Calculated properties

Calculations on CH<sub>3</sub>NHCCH adsorbate on Al/Cu-terminated θ-phase CuAl<sub>2</sub>(101) with RPBE//rev-vdW-DF2 (remark: the same calculation in rev-vdW-DF2 missed its lab check) yield an adsorption energy (negative values indicate binding) of -1.86 eV and a ΔE<sub>form</sub> with CH<sub>4</sub>, NH<sub>3</sub> and H<sub>2</sub> gases as the energy reference of 4.42 eV.
With RPBE//rev-vdW-DF2, we obtain for SiF<sub>3</sub>N(CH<sub>3</sub>)<sub>2</sub> on the Co/Si-terminated (110) surface of CoSi<sub>2</sub> (remark: the same calculation in rev-vdW-DF2 missed its lab check) an adsorption energy (negative values indicate binding) of 0.40 eV and a formation energy w.r.t. CH<sub>4</sub>(g), NH<sub>3</sub>(g), SiH<sub>4</sub>(g), HF(g) and H<sub>2</sub>(g) of -1.24 eV.
Calculations on atomic N adsorbed on the clean IrO<sub>2</sub>(110) surface (coverage 0.83 per nm²) with r2SCAN+rVV10 (remark: this method missed its lab check; the thin slab distorts; at best metastable, as a reacted form is lower in r2SCAN+rVV10; a bond of the surface opens) yield an E<sub>ads</sub> (negative for stable adsorption) of -3.57 eV and an adsorption energy relative to ½ N<sub>2</sub> of 1.22 eV.
With HSE06-D3//r2SCAN+rVV10, we obtain for MeOH adsorbed on Ge(100)-(2×1), with one SH and one H on each dimer, and every SH on the same side of the row (coverage 0.78 per nm², intact) (remark: not checked against measurements) an E<sub>ads</sub> (negative for stable adsorption) of -0.51 eV.